Task: estimate the the RPA on formation and cohesion (on r2SCAN's orbitals) result for MnP-type PdSi (space group Pnma).
Answer: ΔE_f^RPA -0.49 eV per atom and E_coh (RPA) 4.51 eV per atom
In experiments on PdSi (Pnma), the formation enthalpy is -57.8 kJ/mol.